With r2SCAN+U and HSE06, we obtain for CrP2O7 in P21 (remark: signs depend on the cell's orientation) an e34 of 0.31 C m⁻² and an e36 of 0.00 C m⁻².
With r2SCAN+rVV10 and r2SCAN, we obtain for Ga4GeSb2Se in I-42m (remark: signs depend on the cell's orientation) an e14 of 0.37 C m⁻² and an e36 of 0.35 C m⁻².
Calculations on Zn2TiON2 in Cmc21 with r²SCAN (remark: signs depend on the cell's orientation) yield an e15 of -0.06 C m⁻², an e24 of -0.47 C m⁻², an e31 of 0.47 C m⁻², an e32 of -0.18 C m⁻² and an e33 of 1.11 C m⁻².
Calculations on MgGaAlTeSe3 in P1 with r2SCAN+rVV10 and r2SCAN (remark: signs depend on the cell's orientation) yield an e11 of 0.04 C m⁻², an e12 of 0.01 C m⁻², an e13 of 0.03 C m⁻², an e14 of -0.11 C m⁻², an e15 of 0.02 C m⁻² and an e16 of 0.00 C m⁻².
With r²SCAN, we obtain for Cu2CdSiTeSe3 in Cm (remark: signs depend on the cell's orientation) an e11 of -0.01 C m⁻², an e12 of -0.02 C m⁻², an e13 of -0.05 C m⁻², an e15 of 0.14 C m⁻², an e24 of -0.14 C m⁻² and an e26 of -0.02 C m⁻².
With PBEsol+U, we obtain for NaEuAsS4 in Ama2 (remark: signs depend on the cell's orientation) an e15 of 0.44 C m⁻², an e24 of -0.20 C m⁻², an e31 of 0.39 C m⁻², an e32 of -0.15 C m⁻² and an e33 of -0.31 C m⁻².
Calculations on V2MoSiO6 in P1 with r2SCAN+U and HSE06 (remark: signs depend on the cell's orientation) yield an e31 of 0.25 C m⁻², an e32 of 0.15 C m⁻², an e33 of 0.44 C m⁻², an e34 of 0.04 C m⁻², an e35 of 0.07 C m⁻² and an e36 of 0.09 C m⁻².
Calculations on Sr2Ag2TeSF2 in P4mm with r²SCAN (remark: signs depend on the cell's orientation) yield an e15 of 0.05 C m⁻², an e31 of 0.01 C m⁻² and an e33 of 0.05 C m⁻².
Calculations on CaAg2SiSe4 in I222 with r2SCAN+rVV10 and r2SCAN (remark: signs depend on the cell's orientation) yield an e14 of 0.59 C m⁻², an e25 of 0.18 C m⁻² and an e36 of 0.59 C m⁻².
With r2SCAN+rVV10 and r2SCAN, we obtain for Ag3TaSe2S2 in Cmm2 (remark: signs depend on the cell's orientation) an e15 of 0.04 C m⁻², an e24 of -0.05 C m⁻², an e31 of 0.03 C m⁻², an e32 of -0.05 C m⁻² and an e33 of -0.01 C m⁻².
With r²SCAN, we obtain for ZrRhSb in F-43m (remark: signs depend on the cell's orientation) an e14 of -0.32 C m⁻².
With r²SCAN, we obtain for IrSiS in P21 (remark: signs depend on the cell's orientation) an e14 of -0.02 C m⁻², an e16 of -0.12 C m⁻², an e21 of -0.05 C m⁻², an e22 of -0.20 C m⁻², an e23 of -0.04 C m⁻² and an e25 of 0.10 C m⁻².
With r²SCAN, we obtain for ordered Ba0.25Sr0.75ZrO3 in Pm (remark: signs depend on the cell's orientation) an e11 of -0.29 C m⁻², an e12 of 0.15 C m⁻², an e13 of -0.06 C m⁻², an e15 of -0.06 C m⁻², an e24 of 0.04 C m⁻² and an e26 of -0.01 C m⁻².
Calculations on BaCu2SnS4 in C2 with r²SCAN (remark: signs depend on the cell's orientation) yield an e34 of 0.05 C m⁻² and an e36 of 0.12 C m⁻².
Calculations on ordered InAs0.75P0.25 in Pmm2 with r2SCAN+rVV10 and r2SCAN (remark: signs depend on the cell's orientation) yield an e15 of -0.06 C m⁻², an e24 of 0.06 C m⁻², an e31 of -0.05 C m⁻², an e32 of 0.06 C m⁻² and an e33 of 0.00 C m⁻².
With r²SCAN, we obtain for Ag3AsS4 in Pmn21 (remark: signs depend on the cell's orientation) an e15 of 0.16 C m⁻², an e24 of 0.20 C m⁻², an e31 of 0.09 C m⁻², an e32 of 0.28 C m⁻² and an e33 of -0.65 C m⁻².
Calculations on MnIn2GaO6 in P1 with r2SCAN+U and HSE06 (remark: signs depend on the cell's orientation) yield an e21 of -0.02 C m⁻², an e22 of -0.22 C m⁻², an e23 of -0.17 C m⁻², an e24 of -0.25 C m⁻², an e25 of -0.01 C m⁻² and an e26 of 0.18 C m⁻².
Calculations on Cu2ZnSiS4 in Pc with r²SCAN (remark: signs depend on the cell's orientation) yield an e31 of 0.01 C m⁻², an e32 of -0.02 C m⁻², an e33 of 0.02 C m⁻² and an e35 of 0.04 C m⁻².
Calculations on Ca2MnAs2 in Cmc21 with r2SCAN and PBEsol+U (remark: signs depend on the cell's orientation) yield an e15 of -0.05 C m⁻², an e24 of -0.28 C m⁻², an e31 of 0.08 C m⁻², an e32 of -0.37 C m⁻² and an e33 of 0.51 C m⁻².
With r²SCAN, we obtain for sulvanite-type Cu3TaS4 (remark: signs depend on the cell's orientation) an e14 of -0.10 C m⁻².
Calculations on SrCaCuO3 in Imm2 with r2SCAN and HSE06 (remark: signs depend on the cell's orientation) yield an e15 of -0.23 C m⁻², an e24 of 0.39 C m⁻², an e31 of 0.14 C m⁻², an e32 of -0.21 C m⁻² and an e33 of -0.30 C m⁻².
Calculations on BaSr2As4 in Fdd2 with r2SCAN+rVV10 and r2SCAN (remark: signs depend on the cell's orientation) yield an e15 of -0.15 C m⁻², an e24 of 0.14 C m⁻², an e31 of -0.04 C m⁻², an e32 of 0.02 C m⁻² and an e33 of -0.42 C m⁻².
Calculations on Ag4HgSi2S7 in Cc with r²SCAN (remark: signs depend on the cell's orientation) yield an e31 of 0.44 C m⁻², an e32 of -0.37 C m⁻², an e33 of 0.08 C m⁻² and an e35 of 0.61 C m⁻².
Calculations on Sr7H12Cl2 in P-6 with r²SCAN (remark: signs depend on the cell's orientation) yield an e11 of 0.10 C m⁻² and an e22 of 0.06 C m⁻².
With r2SCAN+U and HSE06, we obtain for SrVMoO6 in P1 (remark: signs depend on the cell's orientation) an e21 of 0.15 C m⁻², an e22 of 0.15 C m⁻², an e23 of -0.23 C m⁻², an e24 of 0.35 C m⁻², an e25 of 0.30 C m⁻² and an e26 of -0.21 C m⁻².
Calculations on TeS in P1 with r2SCAN+rVV10 and r2SCAN (remark: signs depend on the cell's orientation) yield an e21 of 0.12 C m⁻², an e22 of 0.51 C m⁻², an e23 of 0.23 C m⁻², an e24 of -0.11 C m⁻², an e25 of 0.01 C m⁻² and an e26 of 0.35 C m⁻².
With r²SCAN, we obtain for LiNb3O8 in Cm (remark: signs depend on the cell's orientation) an e31 of 0.22 C m⁻², an e32 of -1.37 C m⁻², an e33 of 1.12 C m⁻² and an e35 of -0.75 C m⁻².
With r2SCAN+rVV10 and r2SCAN, we obtain for ZnBeTe2 in P-4m2 (remark: signs depend on the cell's orientation) an e15 of 0.12 C m⁻² and an e31 of 0.10 C m⁻².
Calculations on ZrSnO4 in I-4m2 with r²SCAN (remark: signs depend on the cell's orientation) yield an e15 of -0.01 C m⁻² and an e31 of -0.29 C m⁻².
With r2SCAN+rVV10 and r2SCAN, we obtain for GeI2 in P63mc (remark: signs depend on the cell's orientation) an e15 of 0.19 C m⁻², an e31 of 0.01 C m⁻² and an e33 of 0.01 C m⁻².
Calculations on Zn3CoFe8O16 in P-4m2 with r2SCAN+U and HSE06 (remark: signs depend on the cell's orientation) yield an e15 of 0.01 C m⁻² and an e31 of 0.02 C m⁻².
Calculations on wurtzite BeO in P63mc with r²SCAN (remark: signs depend on the cell's orientation) yield an e15 of -0.04 C m⁻², an e31 of -0.16 C m⁻² and an e33 of 0.26 C m⁻². Experiment gives it a piezoelectric coefficient e31 of -0.051 C/m² (hexagonal, single crystal) and a piezoelectric coefficient e33 of 0.092 C/m² (hexagonal, single crystal).